Computed values

[r2SCAN] CaAgScS3 [Cmcm, no. 63]: mean atoms-in-molecules (AIM) basin volume for Ag = 17.9 Å3, mean atoms-in-molecules (AIM) basin volume for Ca = 13.9 Å3, mean atoms-in-molecules (AIM) basin volume for Sc = 10.5 Å3, mean atoms-in-molecules (AIM) basin volume for S = 26.7 Å3
[r2SCAN] ScFe6Al6 [Immm, no. 71]: mean atoms-in-molecules (AIM) basin volume for Sc = 11.2 Å3, mean atoms-in-molecules (AIM) basin volume for Fe = 17.5 Å3, mean atoms-in-molecules (AIM) basin volume for Al = 10.4 Å3
[r2SCAN] LaAuGa5 [P4/mmm]: mean atoms-in-molecules (AIM) basin volume for La = 21.0 Å3, mean atoms-in-molecules (AIM) basin volume for Au = 24.1 Å3, mean atoms-in-molecules (AIM) basin volume for Ga = 19.8 Å3
[r2SCAN] LaPd7Zn5 [Imm2, no. 44]: mean atoms-in-molecules (AIM) basin volume for La = 19.7 Å3, mean atoms-in-molecules (AIM) basin volume for Pd = 17.7 Å3, mean atoms-in-molecules (AIM) basin volume for Zn = 12.1 Å3
[r2SCAN] Cu5Ge2 [R-3m, no. 166]: mean atoms-in-molecules (AIM) basin volume for Cu = 12.5 Å3, mean atoms-in-molecules (AIM) basin volume for Ge = 15.9 Å3
[r2SCAN+rVV10] BrF5 [Cmc21]: mean atoms-in-molecules (AIM) basin volume for Br = 10.9 Å3, mean atoms-in-molecules (AIM) basin volume for F = 14.9 Å3
[r2SCAN] Ti6In2CO [Fm-3m, no. 225]: mean atoms-in-molecules (AIM) basin volume for Ti = 11.8 Å3, mean atoms-in-molecules (AIM) basin volume for In = 27.6 Å3, mean atoms-in-molecules (AIM) basin volume for C = 14.0 Å3, mean atoms-in-molecules (AIM) basin volume for O = 10.3 Å3
[r2SCAN] NbFe2Pt8 [C2/m]: mean atoms-in-molecules (AIM) basin volume for Nb = 11.4 Å3, mean atoms-in-molecules (AIM) basin volume for Fe = 9.8 Å3, mean atoms-in-molecules (AIM) basin volume for Pt = 16.8 Å3
[r2SCAN] Ti4GaSb [P4/mcc, no. 124]: mean atoms-in-molecules (AIM) basin volume for Ti = 14.7 Å3, mean atoms-in-molecules (AIM) basin volume for Ga = 22.3 Å3, mean atoms-in-molecules (AIM) basin volume for Sb = 26.4 Å3
[r2SCAN] AgAu2Sn2 [Immm, no. 71]: mean atoms-in-molecules (AIM) basin volume for Ag = 20.2 Å3, mean atoms-in-molecules (AIM) basin volume for Au = 25.1 Å3, mean atoms-in-molecules (AIM) basin volume for Sn = 21.3 Å3
[r2SCAN+U] Tl2Ba2CaCu2O8 [I4/mmm]: mean atoms-in-molecules (AIM) basin volume for Tl = 19.1 Å3, mean atoms-in-molecules (AIM) basin volume for Ba = 22.6 Å3, mean atoms-in-molecules (AIM) basin volume for Ca = 11.0 Å3, mean atoms-in-molecules (AIM) basin volume for Cu = 10.4 Å3, mean atoms-in-molecules (AIM) basin volume for O = 13.5 Å3
[r2SCAN] BaCa2Ag2 [I4/mmm, no. 139]: mean atoms-in-molecules (AIM) basin volume for Ba = 34.3 Å3, mean atoms-in-molecules (AIM) basin volume for Ca = 19.2 Å3, mean atoms-in-molecules (AIM) basin volume for Ag = 47.5 Å3